formula; symmetry; system; functional; remark; ΔE relative to P21/c [meV atom⁻¹]
t-hafnium oxide; -; -; r2SCAN; doubtful: it includes the strain energy of another functional's geometry; 48.91
VTiO4; I-4m2, no. 119; input structure: Imm2; r2SCAN; doubtful: it includes the strain energy of another functional's geometry; 18.45
rutile-type zirconia; -; -; rigid-ion Morse (force field); -; -71.57
akimotoite (MgSiO3); R-3; -; PBE; -; 111.3